[r2SCAN+rVV10] MgPb4O5 (I-4): magnetization M = 0.00 Bohr magnetons per atom
[r²SCAN] Al3GaLi4O8 (P1): magnetization M = 0.00 Bohr magnetons per atom
[r2SCAN+rVV10] Zr3Ni3Sb4 (I-43d): magnetization M = 0.00 Bohr magnetons per atom
[PBEsol] BaThB2O6 (R-3): magnetization M = 0.00 Bohr magnetons per atom
[r²SCAN] CoMnC (P21/c): magnetization M = 1.22 Bohr magnetons per atom
[r²SCAN] IrSrO4 (I41/a): magnetization M = 0.00 Bohr magnetons per atom
[r²SCAN] TiNbB4 (P6/mmm): magnetization M = 0.00 Bohr magnetons per atom
[r2SCAN+rVV10] AcIrO3 (Pnma): magnetization M = 0.00 Bohr magnetons per atom
[r2SCAN+rVV10] Ni3Ce3Sb4 (I-43d): magnetization M = 0.00 Bohr magnetons per atom
[r2SCAN+rVV10] Sn7CsSe12S2 (P-3): magnetization M = 0.00 Bohr magnetons per atom
[r2SCAN+U] O3-type CoNaO2: magnetization M = 0.00 Bohr magnetons per atom
[r²SCAN] PmAl3 (R-3m) (remark: 4f moments left out): magnetization M = 0.00 Bohr magnetons per atom
[r2SCAN+rVV10] AlNaI4 (Pnma): magnetization M = 0.00 Bohr magnetons per atom
[r²SCAN] VNb5O15 (P-1): magnetization M = 0.00 Bohr magnetons per atom
[r2SCAN+rVV10] Ga8Li19C48 (P-3m1): magnetization M = 0.00 Bohr magnetons per atom
[r2SCAN+rVV10] Ga8P8H3Cl3 (C2/m): magnetization M = 0.00 Bohr magnetons per atom
[r2SCAN+rVV10] Pt2TiS6 (P-3m1): magnetization M = 0.00 Bohr magnetons per atom
[HSE06] ordered In0.2Al0.8N (Cmc21): magnetization M = 0.00 Bohr magnetons per atom
[PBEsol] Mo5N8 (Cmcm): magnetization M = 0.00 Bohr magnetons per atom
[r²SCAN] Mn3V3O8 (P-1): magnetization M = 0.29 Bohr magnetons per atom
[SCAN] MoCu3AsSe3 (Pma2): magnetization M = 0.00 Bohr magnetons per atom
[r2SCAN+rVV10] RbNaCdTe2 (Cmc21): magnetization M = 0.00 Bohr magnetons per atom
[r2SCAN+rVV10] In31MnAs31Se (Cm): magnetization M = 0.00 Bohr magnetons per atom
[r²SCAN] Cs2CaSiO4 (I-4): magnetization M = 0.00 Bohr magnetons per atom